Calculated properties

- anatase TiO2:Zn,W (1 Zn and 1 W at Ti sites, 16-formula-unit cell), lowest-energy ordering found, stress-free Pmm2 structure, ideal anatase setting with a ≤ b: LDA (remark: not checked against measurements) cell parameter a 3.744 Å, b-axis lattice constant 3.754 Å, c-axis lattice constant 9.539 Å, cell volume per formula unit 33.51 Å³
- 8-formula-unit perovskite SrHfO3 cell containing 1 In and 1 Nb in place of Hf atoms, most favorable arrangement found, cell and ions relaxed, space group P-1, referred to pseudo-cubic axes a ≤ b ≤ c: LDA (remark: not checked against measurements) cell parameter a 4.023 Å, b-axis lattice constant 4.032 Å, c-axis lattice constant 4.042 Å, cell volume per formula unit 65.55 Å³, mean metal–anion–metal bridging angle between octahedra 155.6 °, maximum deviation from 90° of the angles between lattice vectors 0.5 °